When the second transition state in the aqueous cleavage of the In-N bond of In(OH)F(H2O)-NHIn(OH)2(H2O) (a cluster model of InN) by H2O2 (keeping its O-O bond) (3 further explicit waters, etchant at 1 mol/L, a path on which the metal first binds the new group; at this point: In-N breaks and H transfer) is calculated with ωB97M-V/SMD//B3LYP-D4, the In-N Wiberg bond order (bond to the leaving group) is 0.11, the intrinsic atomic orbital charge on the central In is 1.58 e and the intrinsic atomic orbital charge on the leaving N is -1.02 e.